The reaction O-H* + Ru(EtCp)2 → O-Ru(EtCp)* + EtCpH (Ru(EtCp)2 = bis(ethylcyclopentadienyl)ruthenium) at a full inhibitor layer of butanoic acid (bound by nPrCOOH + OH* → C4H7O2* + H2O; 3.4 per nm²) on amorphous SiO2 with 4.1×10¹⁴ OH/cm² (A = 1.45 nm², P = 10 Pa) was studied in transition-state theory on HSE06-D3(BJ)//r2SCAN+rVV10 (remark: not checked against measurements; a higher saddle may lie on the way; one patch of a glass that a learned potential made; the slab has a lower form; with estimated vibrations), where its log10 of the net rate per site in s⁻¹ at 150 °C, for this reaction in the absence of competing ones equals -47.0, its log10 of the net rate per site in s⁻¹ at 250 °C, for this reaction in the absence of competing ones equals -38.7 and its log10 of the net rate per site in s⁻¹ at 350 °C, for this reaction in the absence of competing ones equals -33.0.